1. C20F18 [C2]: HSE06+D3 calculated E_g (direct) 4.491 eV, hole effective mass m_h* harmonically averaged over directions 6.921 m₀
2. Ca4H6BrCl [C2/m], +3% uniaxial strain along [010], other dimensions held: DFT (PBEsol) calculated E_g (direct) 1.562 eV
3. Ga5Al3Se5S3 [P3m1]: rev-vdW-DF2 calculated E_g (direct) 1.182 eV
4. MgPbSSe [R3m], +2.4% uniaxial strain along [0001], other dimensions held: vdW-DF-cx calculated E_g (direct) 1.260 eV
5. 2H delafossite YCuO2, +2.4% biaxial strain in the (10-10) plane: HSE06 hybrid DFT calculated E_g (direct) 4.138 eV
6. La2ScAlO6 [C2/m]: GW (G0W0@HSE06) calculated E_g (direct) 5.946 eV
7. BaSrCa2Sb2O [I4mm]: HSE06 hybrid DFT calculated E_g (direct) 1.263 eV, hole effective mass m_h* harmonically averaged over directions 0.262 m₀
8. RbZnCdBO3Cl2 [R3], at 0.5 GPa: DFT-LDA calculated E_g (direct) 3.499 eV
9. Cs2RbLaF6 [Fm-3m]: CAM-B3LYP calculated E_g (direct) 10.70 eV
10. Ba2SnTiO6 [Fm-3m], on the lattice of Pb2SnTiO6: DFT (PBEsol) calculated E_g (direct) 3.299 eV
11. Mg2SnZnSe4 [C2/m]: TPSS (remark: doubtful: the gap is so narrow that the bands may be crossed or inverted) calculated E_g (direct) 1.431 eV
12. Sc3Ga3WO12 [R3], on the lattice of Sc3In3WO12: HSE06 hybrid DFT calculated E_g (direct) 4.785 eV
13. SrSbVO5 [P-1], -3% biaxial strain in the (100) plane: DFT-LDA calculated E_g (direct) 2.532 eV
14. ZrSn2S4Se2 [C2/m], -1.5% biaxial strain in the (001) plane: r2SCAN0 calculated E_g (direct) 2.273 eV
15. Cs2SnCl4I2 [I4/mmm]: SCAN calculated E_g (direct) 1.645 eV
16. Sr4GeS5 [I4/m]: HSE06 hybrid DFT calculated E_g (direct) 2.537 eV